DFT results

When Ga-site Zn adjacent to In-site Si in CuAu-I ordered InGaAs2 (In and Ga in alternate (001) planes (the real alloy is mostly random), charge 0, atom: Zn with 4 As at 2.46 to 2.54 Å, part of the defect) is calculated with PBEsol ΔSCF on r²SCAN geometries (remark: such values missed their lab check, which had only other elements; one k-point can split like atoms by about 0.3 eV), the Zn 2p binding energy minus that of zinc substituting for gallium in charge state -1 is 0.25 eV. We ran HSE06 ΔSCF on r²SCAN geometries on a Zn atom (neighbours O at 1.90, 1.91 and 1.94 Å; nearest metal Zn at 2.83 Å) in amorphous Ga-Zn oxide (Ga:Zn = 1:1) (defect-free, quenched sample 5) (remark: not checked against measurements; a learned potential made the glass) and found that its XPS chemical shift ΔEb of the Zn 2p level relative to its mean in the defect-free film is 0.73 eV.